[rev-vdW-DF2] Al(iPr-amd)I2 adsorbed on Al-terminated Ni₂Al₃(101̄1), iPr-amd: N,N'-diisopropylacetamidinate (remark: some starts fell apart, so it may be short-lived): Al–N bond length in the adsorbate = 1.96 Å, longest C-N bond length in the adsorbate = 1.54 Å, Al–I bond length in the adsorbate = 2.95 Å